* α-AlF3(01-12) at the pentacoordinated surface site, reaction Al* + CH3CN(g) → Al(CH3CN)* at a top Al atom (originally bonded to 5 F), 1.92 nm² slab cell: r2SCAN+rVV10 (remark: not checked against measurements) ΔE_rxn for the ligand-uptake step -1.99 eV
* bare amorphous HfO2, reaction Hf(tfac)* + Htfac(g) → Hf(tfac)2* + H* (on O) (tfac = trifluoroacetylacetonate) at a top Hf atom (originally bonded to 5 O), 1.19 nm² cell: HSE06-D3(BJ)//r2SCAN+rVV10 (remark: not checked against measurements; a state may be metastable; crowded by its periodic images; one patch of a glass that a learned potential made) ΔE_rxn for the ligand-uptake step -1.79 eV